Computed values

Y3Sc7 (space group C2/m) by r2SCAN -> plasma frequency 1.94 eV, rms Fermi velocity 1.83 ×10⁵ m/s, resistivity times mean free path 28.2 ×10⁻¹⁶ Ω m², lowest plasma frequency 1.42 eV, highest plasma frequency 2.16 eV, resistivity times mean free path along best axis 21.9 ×10⁻¹⁶ Ω m²
monoclinic CoAlSi (cobalt aluminum silicide) (space group P2$_1$/m, no. 11) by r2SCAN -> plasma frequency 4.27 eV, rms Fermi velocity 4.32 ×10⁵ m/s, resistivity times mean free path 12.8 ×10⁻¹⁶ Ω m², lowest plasma frequency 4.01 eV, highest plasma frequency 4.54 eV, resistivity times mean free path along best axis 11.1 ×10⁻¹⁶ Ω m²
orthorhombic Fe-Rh-Ir compound FeRh$_2$Ir$_2$ (space group Immm, no. 71) by r2SCAN -> nearest neighbours (Ir–Ir) 2.62 Å, nearest neighbours (Fe–Ir) 2.65 Å, nearest neighbours (Rh–Rh) 2.68 Å
triclinic SrFeIrO$_5$ (strontium iron iridium oxide) (space group P$\bar{1}$, no. 2) by r²SCAN+U -> bulk over shear modulus 2.08, longitudinal sound speed 4.80 km/s, transverse sound speed 2.60 km/s, mean sound speed 2.90 km/s, Debye temperature 366 K, minimum lattice thermal conductivity 1.0 W/(m K)
tetragonal Al$_2$Cu$_2$PtRhTi$_2$ (space group P$\bar{4}$m2, no. 115) by r2SCAN -> absorption of a small sphere in water (400 to 700 nm) 14 μm²/μm³, absorption of a small sphere in water (700 to 1350 nm) 3.1 μm²/μm³
tetragonal CCaSbY$_2$ (space group P4/mmm, no. 123) by r2SCAN -> interband ε2 (3 eV) 9.0, interband ε2 (5 eV) 7.9
cubic Sc-Mn-Zn compound ScMnZn$_4$ (space group F$\bar{4}$3m, no. 216) by r2SCAN -> formation energy -0.25 eV per atom
monoclinic Na$_3$Ca$_2$MoO$_6$ (sodium calcium molybdenum oxide) (space group C2/m, no. 12) by r²SCAN+U shifted to the HSE06 gap -> refractive index at long wavelengths 1.96, electronic permittivity 3.83, refractive index at 589 nm 2.13, birefringence at long wavelengths 0.116, birefringence at 589 nm 0.259, onset of direct absorption at 1 per μm 2.10 eV
cubic Gd-Au-Bi compound Gd$_3$Au$_3$Bi$_4$ (space group I$\bar{4}$3d, no. 220) by r²SCAN+rVV10 -> mean Bader charge (Gd) 1.63 e, mean Bader charge (Au) -1.15 e, mean Bader charge (Bi) -0.36 e
monoclinic MgTiF$_5$ (magnesium titanium fluoride) (space group C2/c, no. 15) by r²SCAN+U -> hole mass (along c) 30 m_e
InGaCr2O6 (space group R3) by r²SCAN+U -> mean electron effective mass 1.80 electron masses
Hf6AlP2 (space group P-62m) by r2SCAN -> nearest neighbours (Hf–Al) 2.64 Å, nearest neighbours (Hf–P) 2.69 Å